Computed values

r²SCAN predicts that an In atom (neighbours O at 2.07, 2.07, 2.13, 2.18 and 2.25 Å; nearest metal Ga at 2.92 Å; 4.97 Å from the defect) at an O vacancy (charge +1; the missing O was bonded to 1 In and 2 Zn; nearest metals Zn at 2.0 Å, In at 2.2 Å, Zn at 2.9 Å, Ga at 3.1 Å and Ga at 3.3 Å) in underdense amorphous InGaZnO4 of density 5.24 g/cm³ (remark: a learned potential made the glass; it may ionize in a larger cell; this form is never the stable one in HSE06) has a s-like net spin within the atom's PAW radius of 0.008 electrons, a p-electron spin moment of the atom within its PAW sphere of 0.001 electrons and a local d spin magnetization in the PAW sphere of 0.000 electrons.